Compound, Symmetry, System, Functional, Remark, Total energy with respect to the R3m configuration with 57% unlike-atom pairs [meV/atom]
TiAlCu3, R-3m, R-3m order with 37% unlike pairs, EAM (force field), doubtful: a label or description may not fit the structure that was computed, 12.56